Calculated properties

[HSE06, on the structure from r2SCAN+U+rVV10, of the electrons alone, at long wavelengths] MnO4W (space group No. 13): birefringence = 0.147, refractive index = 2.193 [observed: size of the birefringence = 0.13 (hübnerite, single crystal, at 589 nm), refractive index = 2.22 (huebnerite, at 589 nm)]
[HSE06, on the structure from r2SCAN+U, of the electrons alone, at long wavelengths] FeLi4O7Si2 (space group No. 9): birefringence = 0.035, refractive index = 1.655
[r2SCAN, of the electrons alone, at long wavelengths] K2S2Te (space group No. 36): birefringence = 0.823, refractive index = 2.390
[HSE06, on the structure from r2SCAN+U, of the electrons alone, at long wavelengths] double perovskite Ba2MnO6W: birefringence = 0.000, refractive index = 2.091
[r2SCAN, of the electrons alone, at long wavelengths] O4Sm2Sr (space group No. 227): birefringence = 0.000, refractive index = 1.896
[HSE06, of the electrons alone, at long wavelengths] O5PaSb (space group No. 15): birefringence = 0.122, refractive index = 1.995
[r2SCAN, of the electrons alone, at long wavelengths] magnesite (CMgO3): birefringence = 0.177, refractive index = 1.632 [observed: size of the birefringence = 0.191 (magnesite, at 589 nm), refractive index = 1.65 (magnesite, at 589 nm, mean of the principal indices)]
[HSE06, of the electrons alone, at long wavelengths] Ag2GaBSe4 (space group I-4): birefringence = 0.054, refractive index = 2.690